Computed values

- KZrRh5As2 (P4/mmm): DFT-PBE formation energy per atom -0.54 eV atom⁻¹
- CaAuAl (Pnma, no. 62): DFT-PBE formation energy per atom -0.71 eV atom⁻¹
- OsBe (Pm3̄m, no. 221): DFT-r2SCAN formation energy per atom -0.01 eV atom⁻¹
- Rb₂LiLuCl₆ (I4/m, no. 87): r2SCAN+rVV10 formation energy per atom -2.46 eV atom⁻¹